Simulation summary

1. fluorinated (-111) surface of monoclinic HfO2 with 18.3 F atoms per nm², surface Hf atom (bonded to 3 O and 4 F, and to O of the adsorbate; 2.1 Å below the adsorbate-free surface's top heavy atom) beside intact adsorbed EtOH, at a coverage of 0.76/nm²: r2SCAN+rVV10 (remark: the surface is metastable, as it has a lower form; a bond of the surface opens) distance from Hf to its nearest bonded O neighbour 1.96 Å, maximum Hf–O bond length 2.30 Å, distance from Hf to its nearest bonded F neighbour 2.04 Å, maximum Hf–F bond length 2.42 Å, d(Hf–O_ads) 2.23 Å